Calculated properties

Li2TaNbO6 (R3), at 600 K by DFT (r2SCAN) -> median mean free path of heat carriers 8.5 nm, median group speed of heat-conducting phonon modes 3.3 km s⁻¹, median relaxation time of heat-carrying phonons 2.3 ps
Sr4SbNTe (Cmcm), at T = 300 K by r²SCAN+rVV10 -> median mean free path of heat carriers 24 nm, median group speed of heat-conducting phonon modes 2.1 km s⁻¹, median relaxation time of heat-carrying phonons 9.7 ps
luzonite-type In0.25Ga0.75P, at T = 600 K by DFT (r2SCAN) -> median mean free path of heat carriers 240 nm, median group speed of heat-conducting phonon modes 2.9 km s⁻¹, median relaxation time of heat-carrying phonons 88 ps
ordered Ba0.5Sr1.5Si (Pmc21), at T = 300 K by DFT (r2SCAN) -> median mean free path of heat carriers 16 nm, median group speed of heat-conducting phonon modes 1.8 km s⁻¹, median relaxation time of heat-carrying phonons 8.4 ps
Ca2PN3 (Cmce), at 600 K by DFT (r2SCAN) -> median mean free path of heat carriers 12 nm, median group speed of heat-conducting phonon modes 4.3 km s⁻¹, median relaxation time of heat-carrying phonons 2.7 ps
BaAlSiH (P3m1), at T = 300 K by DFT (r2SCAN) -> median mean free path of heat carriers 130 nm, median group speed of heat-conducting phonon modes 2.9 km s⁻¹, median relaxation time of heat-carrying phonons 43 ps
CuAl2O4 (I41/amd), at T = 600 K by DFT (r2SCAN) -> median mean free path of heat carriers 2.4 nm, median group speed of heat-conducting phonon modes 3.7 km s⁻¹, median relaxation time of heat-carrying phonons 0.70 ps
CsAlF4 (P-62m), at T = 300 K by DFT (r2SCAN) -> median mean free path of heat carriers 3.1 nm, median group speed of heat-conducting phonon modes 2.2 km s⁻¹, median relaxation time of heat-carrying phonons 1.1 ps
Mn3SiO4F2 (Pnma), at T = 300 K by r²SCAN+U -> median mean free path of heat carriers 23 nm, median group speed of heat-conducting phonon modes 2.9 km s⁻¹, median relaxation time of heat-carrying phonons 6.7 ps
La2Te4O11 (C2/c), at T = 300 K by DFT (r2SCAN) -> median mean free path of heat carriers 20 nm, median group speed of heat-conducting phonon modes 2.1 km s⁻¹, median relaxation time of heat-carrying phonons 8.0 ps
calcite-type GaBO3 (R-3c), at T = 600 K by DFT (r2SCAN) -> median mean free path of heat carriers 14 nm, median group speed of heat-conducting phonon modes 4.3 km s⁻¹, median relaxation time of heat-carrying phonons 3.5 ps
CuSnF6 (P-1), at T = 300 K by DFT (r2SCAN) -> median mean free path of heat carriers 12 nm, median group speed of heat-conducting phonon modes 2.4 km s⁻¹, median relaxation time of heat-carrying phonons 4.4 ps
Ca3IrN3 (Cmcm), at T = 600 K by DFT (r2SCAN) -> median mean free path of heat carriers 17 nm, median group speed of heat-conducting phonon modes 2.8 km s⁻¹, median relaxation time of heat-carrying phonons 5.1 ps
Ba2YFeO6 (Fm-3m), at 300 K by r²SCAN+U -> median mean free path of heat carriers 36 nm, median group speed of heat-conducting phonon modes 2.9 km s⁻¹, median relaxation time of heat-carrying phonons 11 ps
X2-Y2SiO5, at T = 300 K by DFT (r2SCAN) -> median mean free path of heat carriers 27 nm, median group speed of heat-conducting phonon modes 3.1 km s⁻¹, median relaxation time of heat-carrying phonons 7.6 ps
Na2PdSe2 (Cmc21), at T = 300 K by DFT (r2SCAN) -> median mean free path of heat carriers 9.4 nm, median group speed of heat-conducting phonon modes 2.0 km s⁻¹, median relaxation time of heat-carrying phonons 3.9 ps
YCoO3 (Pnma), at T = 600 K by r²SCAN+U -> median mean free path of heat carriers 24 nm, median group speed of heat-conducting phonon modes 3.8 km s⁻¹, median relaxation time of heat-carrying phonons 5.0 ps
Cs2AgVS4 (Fddd), at T = 300 K by r²SCAN+rVV10 -> median mean free path of heat carriers 4.7 nm, median group speed of heat-conducting phonon modes 1.4 km s⁻¹, median relaxation time of heat-carrying phonons 3.8 ps
trirutile MgSb2O6, at T = 600 K by DFT (r2SCAN) -> median mean free path of heat carriers 43 nm, median group speed of heat-conducting phonon modes 4.0 km s⁻¹, median relaxation time of heat-carrying phonons 10 ps
BaSi(BO3)2 (R-3), at T = 600 K by DFT (r2SCAN) -> median mean free path of heat carriers 3.5 nm, median group speed of heat-conducting phonon modes 3.4 km s⁻¹, median relaxation time of heat-carrying phonons 1.1 ps
Sr3MgSi2O8 (C2/c), at 600 K by DFT (r2SCAN) -> median mean free path of heat carriers 1.3 nm, median group speed of heat-conducting phonon modes 2.4 km s⁻¹, median relaxation time of heat-carrying phonons 0.68 ps
AgGaAl4S8 (P-42m), at T = 600 K by DFT (r2SCAN) -> median mean free path of heat carriers 5.7 nm, median group speed of heat-conducting phonon modes 2.1 km s⁻¹, median relaxation time of heat-carrying phonons 2.8 ps
Ni2MnTi3(PO4)6 (R3), at T = 600 K by r²SCAN+U -> median mean free path of heat carriers 13 nm, median group speed of heat-conducting phonon modes 3.7 km s⁻¹, median relaxation time of heat-carrying phonons 2.6 ps
LaYO2(CN2) (P3m1), at T = 300 K by DFT (r2SCAN) -> median mean free path of heat carriers 16 nm, median group speed of heat-conducting phonon modes 2.9 km s⁻¹, median relaxation time of heat-carrying phonons 4.9 ps
ZrSeS2 (P21/m), at T = 300 K by r²SCAN+rVV10 -> median mean free path of heat carriers 65 nm, median group speed of heat-conducting phonon modes 2.6 km s⁻¹, median relaxation time of heat-carrying phonons 23 ps
delta-GaSe (P63mc), at 300 K by r²SCAN+rVV10 -> median mean free path of heat carriers 120 nm, median group speed of heat-conducting phonon modes 2.1 km s⁻¹, median relaxation time of heat-carrying phonons 47 ps
CrUO4 (Pbcn), at T = 300 K by r²SCAN+U -> median mean free path of heat carriers 67 nm, median group speed of heat-conducting phonon modes 2.5 km s⁻¹, median relaxation time of heat-carrying phonons 23 ps
TiSn9O20 (C2/m), at T = 300 K by DFT (r2SCAN) -> median mean free path of heat carriers 74 nm, median group speed of heat-conducting phonon modes 3.7 km s⁻¹, median relaxation time of heat-carrying phonons 19 ps
SiSeS (Cmmm), at T = 600 K by r²SCAN+rVV10 -> median mean free path of heat carriers 11 nm, median group speed of heat-conducting phonon modes 3.1 km s⁻¹, median relaxation time of heat-carrying phonons 3.1 ps
Ba2Cu2NiF12 (P-1), at 600 K by r²SCAN+U -> median mean free path of heat carriers 7.3 nm, median group speed of heat-conducting phonon modes 2.2 km s⁻¹, median relaxation time of heat-carrying phonons 2.8 ps
Ba2FeGe2O7 (P-421m), at T = 300 K by r²SCAN+U -> median mean free path of heat carriers 20 nm, median group speed of heat-conducting phonon modes 2.2 km s⁻¹, median relaxation time of heat-carrying phonons 5.7 ps
Ba3InCl3F6 (P63/m), at T = 300 K by DFT (r2SCAN) -> median mean free path of heat carriers 23 nm, median group speed of heat-conducting phonon modes 2.1 km s⁻¹, median relaxation time of heat-carrying phonons 9.5 ps